Simulation summary

compound	symmetry	system	theory	remark	result
cubic carbon (C)	Fd-3m	(110) face, hydrogen-terminated film, 6.3 Å thick	r2SCAN	-	surface energy γ relative to the bulk crystal and gas-phase H2 -0.797 J m-2
rock-salt tin monophosphide	-	(001) face, thickness t = 5.6 Å	PBE	-	avg. NN distance rNN 2.687 angstrom; geometric slab thickness excluding atomic radii 3.053 angstrom; separation of the closest pair of atoms 2.687 angstrom
Sc4MgZnO8	F-43m	-	LDA	-	calculated E_gap 3.63 eV
orthorhombic Al3As2GaSb2	Pmm2	-	PET-MAD-S 1.6 (machine-learned potential)	-	transverse elastic wave velocity in the polycrystal 2.770 km/s; θD from the mean sound velocity 309.3 K
trigonal AgBr2K	P-3m1	(10-10) face, thickness t = 11.0 Å	PBEsol	-	electron affinity 3.26 eV
hexagonal silver aluminium oxide (AgAlO2)	P63/mmc	neutral Al on the Ag site, 32-site supercell, all Δμ = 0 relative to the elemental phases	TPSS	doubtful: it includes the strain energy of another functional's geometry	energy of formation -1.09 eV
Heusler MnNi2Sb	-	-	PBEsol	-	formation enthalpy -0.12 eV atom⁻¹
Y3InGa2N6	Cm	-	r2SCAN	-	harmonic average of the effective mass of holes over crystal directions 0.661 m_0